Calculated properties

According to r2SCAN, FeO6Sb2(110) surface [P42/mnm, #136] (terminated by 3 O, with Fe2Sb4O6 beneath) has an atom-projected moment m of the Fe atoms closest to the surface of 3.71 Bohr magnetons.
According to r2SCAN+rVV10, HgI2O2Pb2 [C2/m, #12] has a volume of 26 Å³ per atom.
At the r2SCAN level, AgHgPS4(001) surface [Pc, #7] (terminated by a half-occupied layer of Hg, with S beneath) shows a surface energy γ̄ (mean of top and bottom surfaces) of 0.31 J/m² and a tensile surface stress averaged over both faces and all in-plane directions of 0.1 N/m.
According to r2SCAN+rVV10 with HSE06 band edges, a Nb-for-vanadium substitution in O5V2 [Pnma, #62] (direct coordinates 0.37 0.25 0.02, Wyckoff symbol 4c) has a (2+/0) charge transition level above the VBM of 1.13 eV and a (2+/0) charge transition level below the CBM of 2.43 eV.
At the r2SCAN with HSE06 band edges level, the As interstitial in ferroelectric LiO3Ta (at the allowed chemical potentials that minimize its formation energy) shows an energy of defect formation with the Fermi level at the gap centre of 1.41 eV.
According to HSE06, B on Si's site next to B on Si's site in 3C-SiC [F-43m] has a (0/−) charge transition level above the VBM of 1.04 eV, a (0/−) charge transition level below the CBM of 1.18 eV, a (−/2−) charge transition level above the VBM of 1.20 eV and a (−/2−) charge transition level below the CBM of 1.03 eV.
At the PBE0 level, a Zr-for-Ga substitution paired with a N-for-O substitution in monoclinic Ga2O3 shows a (2+/+) charge transition level above the VBM of 1.77 eV and a (+/0) charge transition level above the VBM of 2.08 eV.
At the r2SCAN level, B2CS(110) surface [I-42d, #122] (B-terminated, with CS beneath) shows a surface energy σ of 1.7 J/m².
At the r2SCAN with HSE06 band edges level, Na on the Cd site in AsCd2Na3O6 [C2/m, #12] (at the allowed chemical potentials that minimize its formation energy) (remark: further charges may be stable) shows a defect formation energy of the -1 charge state for EF at the valence band edge of 1.55 eV.
At the r2SCAN+rVV10 level, the (010) surface of Cs2Au2SnS4 [Fddd] (ending in 2 S over Cs2Au2Sn) shows a surface energy σ of 0.3 J/m².
At the HSE06 level, an Al-for-Zn substitution in CdS3Zn2 [Cc, #9] (at (0.0, 0.42, 0.0), Wyckoff 4a) shows a (+/0) charge transition level above the VBM of 2.79 eV and a (+/0) charge transition level below the CBM of 0.03 eV.
According to r2SCAN with HSE06 band edges, a Nb-for-Zr substitution in CuNaS3Zr [Cmcm, #63] (at the allowed chemical potentials that minimize its formation energy) has a defect formation energy of the +1 charge state for EF at the valence band edge of -0.04 eV, a defect formation energy of the 0 charge state for EF at the valence band edge of 0.76 eV and a defect formation energy of the -1 charge state for EF at the valence band edge of 2.01 eV.